| crystal | space group | case | method | density of states within about 0.2 eV of the Fermi level [states/eV per atom] |
|---|---|---|---|---|
| Ti-Mo-Pt compound Ti₃Mo₂Pt | P4/mmm | at a pressure of 2 GPa | MS2 | 1.008 |